Simulation summary

formula & space group & system & method & remark & result \\
\hline
rubidium bromide & Fm$\bar{3}$m, no. 225 & in the unit cell of KBr & PBE+D3 & - & hole effective mass m$_{h}$* harmonically averaged over directions 1.226 m0 \\
RhCo$_{3}$ & P$\bar{6}$m2, no. 187 & uniaxially strained by +3.6% along [0001] & GGA-PBEsol & - & lattice parameter a 2.532 Å; cell length c 8.318 Å; theoretical density 10.06 g/cm³; average nearest-neighbor distance 2.488 Å; shortest center-to-vertex distance in the Co coordination polyhedron 2.473 Å; d$_{max}$ from Co to its first coordination shell 2.612 Å \\
GaAlO$_{3}$ & R3c, no. 161 & at 2.5 GPa & rev-vdW-DF2 & - & hole effective mass m$_{h}$* harmonically averaged over directions 1.521 m0 \\
CuC$_{5}$N$_{3}$H$_{4}$S & P2$_{1}$, no. 4 & at 6 GPa & r2SCAN+D3(BJ) & - & d$_{max}$ from S to its first coordination shell 1.621 Å; dilatation ΔV/V -16.39 % \\
PbSnSTe & P2$_{1}$/m, no. 11 & - & GGA-PBEsol & - & mean atomic volume 28.1 Å^3/atom \\
RuCoNi & P3m1, no. 156 & - & r²SCAN & - & magnetic moment 1.01 μB per atom \\
tantalum nitride & P6$_{3}$mc, no. 186 & - & rSCAN & doubtful & mean magnitude of the group velocity on the Fermi surface 2.679 10⁵ m/s \\
LiAsI$_{4}$ & C2/m, no. 12 & - & DFT-LDA & - & mean atomic volume 30.8 Å^3/atom \\